First-principles data

Q: What does DFT (LDA) give for anatase-phase TiO₂ ((112)-oriented film under 0% biaxial strain, space group I41/amd, axes of the ideal anatase cell with a ≤ b) (remark: the same calculation in r2SCAN+rVV10 missed its lab check; r2SCAN+rVV10 missed a lab check of how strain shifts anatase's soft mode)?
A: The Δε_soft/ε_ion along a is 0.76 and the fractional soft-mode contribution to ε_ion along b is 0.76.

Q: What does DFT (LDA) give for rutile TiO2 with 1 Nd for Ti and 1 Ta for Ti in 8 formula units (lowest arrangement found, stress-free, space group P1, the ideal rutile cell's axes a ≤ b) (remark: the same calculation in r2SCAN+rVV10 missed its lab check; functionals give different forms of the rutile cell; the cell is polar, so this may be a frozen ferroelectric's response; undoped rutile TiO2 comes out much too soft)?
A: The Δε_soft/ε_ion along a is 0.28.